Calculated properties

Ba8Nb7O24 in P3m1, #156, (0001) face
functional: RPBE
remark: on the Ba side of (0001), next to Nb and O
energy of H2's fragments side by side in RPBE: 1.87 eV